{"formula": "monoclinic Ga2O3", "case": "nitrogen–gallium complex (N_O–Ga_i), charge +1, spin 1/2, on the O site with 3 Ga at a mean 1.87 Å, about Cs symmetry, nucleus: O with 3 Ga at 1.81 to 1.94 Å, 4.41 Å from the atom with the most spin, mean of 4 alike", "xc": "DD-PBE0 on HSE06 geometries", "remark": "this charge is never the stable one", "isotropic ¹⁷O hyperfine constant A_iso [MHz]": -4.43, "A_dip(¹⁷O) (A∥ = A_iso + 2A_dip) [MHz]": -0.37, "¹⁷O C_Q [MHz]": 5.28, "∫(ρ↑ − ρ↓) dV over the atom's Voronoi cell [electrons]": 0.002}
{"formula": "wurtzite GaN co-doped with Li (4.17% of cation sites) and Ta (4.17% of cation sites)", "case": "stress-free, Ga44Li2Ta2N48 SQS supercell, one configuration", "xc": "HSE06 hybrid DFT", "remark": "not checked against measurements", "unit-cell parameter a [Å]": 3.201, "c [Å]": 5.183}
{"formula": "shorted metal-ferroelectric-metal structure of Pca2_1 ZrO2(111) with Co(0001) as top and bottom electrodes", "case": "t = 6 cation layers, hcp Co strained to film, monodomain, abrupt interfaces, P = 0 for cubic fluorite", "xc": "LDA on r2SCAN+rVV10 geometries", "remark": "the same calculation in r2SCAN+rVV10 missed its lab check; an electrode reconstructed; includes any change in the interface's bonding", "electron barrier with polarization pointing away from the electrode minus that with it pointing toward the electrode [eV]": -0.02}
{"formula": "zinc-blende GaP", "sg": "F-43m, cubic", "case": "phosphorus-site germanium (GeP), charge 0, spin 1/2, about C1 symmetry, nucleus: Ga with 3 P at 2.34 to 2.36 Å and 1 Ge at 2.52 Å, 2.52 Å from the atom with the most spin", "xc": "PBEsol on HSE06 geometries", "remark": "sensitive to the k-mesh; the isotropic part lacks core polarization", "isotropic hf interaction constant a of ⁶⁹Ga [MHz]": 66.7, "anisotropic part (A∥ − a_iso)/2 of the ⁶⁹Ga hyperfine interaction [MHz]": 28.4}
{"formula": "polar orthorhombic (Pca21) HfO2 with Mg on 3.12% of the cation sites, compensating vacancies on 1.56% of the O sites and uncompensated vacancies on 1.56% of the O sites", "case": "stress-free, one quasi-random Hf31MgO62 cell, uniform polarization reversal with the polar and spacer layers swapping roles", "xc": "r2SCAN+rVV10", "remark": "not checked against measurements", "total energy change on polarization reversal with the dopant configuration frozen [meV per formula unit]": 25.0, "P_s along c (ΔP/2) [μC/cm²]": 51.1}
{"formula": "cubic BN (F-43m) with Mg/(Mg+B) = 3.12% (2.7×10²¹ cm⁻³)", "case": "periodic dopant array, charge state q = 0, cell fixed to the undoped r2SCAN lattice, local symmetry -43m", "xc": "r2SCAN meta-GGA", "remark": "not checked against measurements", "mean nearest-neighbour distance of magnesium [Å]": 1.821, "deviation of the magnesium position from the ideal site [Å]": 0.00, "net magnetisation per impurity atom [μB]": 0.92, "average first-nearest-neighbor (1NN) distance at the host site prior to substitution [Å]": 1.563}
{"formula": "cleavage of a bond to Cl in SiCl3N(C(CH3)(NCH3))(CH3)* forming SiCl2N(C(CH3)(NCH3))(CH3)* and Cl* on CoSi2(110) terminated by a mixed Co/Si layer", "xc": "optB88-vdW//rev-vdW-DF2", "remark": "the same calculation in rev-vdW-DF2 missed its lab check; a lower, chelated state may have been missed; the saddle is mainly another motion than the bond's breaking", "forward barrier E_a,fwd, referenced to the adsorbed reactant [eV]": 0.47}
{"formula": "amorphous SiOₓ with x = 1.75 (modelled as Si40O70)", "case": "reaction Si-Si + NH3 → Si-NH2 + H-Si of one molecule with one Si-Si bond, at one 2.32 Å bond picked as typical, with the attacked Si bonded to 3 O and 1 Si, and the leaving Si to 2 O and 2 Si at angles of 106°, 106° and 117° to the bond", "xc": "PBE0-D3(BJ) on r2SCAN+rVV10 geometries", "remark": "barely checked against measurements; the glass is a bond-switching model; other bonds change too; probably about 0.2 eV too low, to judge by coupled cluster on molecules; includes the molecule's move from another atom, where it may react more easily; the search may have missed a lower form", "activation barrier ΔE‡ referenced to the molecule's most stable precursor state at the bond [eV]": 3.04}
{"formula": "180° wall between polar domains on the (11-20) plane of wurtzite Al0.667Mg0.167Zr0.167N", "case": "armchair inversion domain boundary, single random configuration of 240 sites", "xc": "HSE06 on r2SCAN+rVV10 geometries", "remark": "not checked against measurements", "domain wall energy [mJ/m²]": 225, "average Peierls-type barrier for one-step motion of a flat domain wall [mJ/m²]": 151}
{"formula": "zinc-blende GaAs", "sg": "F-43m", "case": "Os on Ga's site, charge 0, spin 1/2, about C3v symmetry, nucleus: As with 1 Os at 2.38 Å and 3 Ga at 2.46 to 2.49 Å, 2.38 Å from the atom with the most spin, mean of 3 alike", "xc": "HSE06 hybrid DFT", "remark": "sensitive to the k-mesh; rough, as it's sensitive to the k-mesh; the isotropic part lacks core polarization; in a test radical the isotropic part was over 25% off the all-electron value", "A_iso(⁷⁵As) [MHz]": -18.1, "axial component T of the As-75 hyperfine tensor (A∥ = a_iso + 2T) [MHz]": -3.57}
{"formula": "amorphous indium zinc oxide with an atomic In:Zn ratio of 5:1", "case": "In atom (bonded to 6 O; to 5 O without the defect; 2.68 Å from the defect) at interstitial H (charge -1; as a hydroxyl; nearest metals In at 2.4 Å, Zn at 2.5 Å, In at 2.7 Å, In at 2.9 Å and In at 2.9 Å)", "xc": "r2SCAN meta-GGA", "remark": "such values missed their lab check, which had only other elements; a learned potential made the glass; it may ionize in a larger cell; metals trap two of the electrons, and in HSE06 such forms are almost never as stable as charge +1; the sign means little, as η is near 1", "C_Q(¹¹⁵In) [MHz]": 179, "EFG tensor asymmetry": 0.96}
{"formula": "amorphous indium zinc oxide with an atomic In:Zn ratio of 1:3", "case": "O atom (bonded to 4 Zn at 1.93 to 2.03 Å), pristine structure from quench run 7", "xc": "r2SCAN meta-GGA", "remark": "such values missed their lab check; a learned potential made the glass", "¹⁷O quadrupole coupling constant (C_Q) [MHz]": -2.09, "EFG tensor asymmetry": 0.62}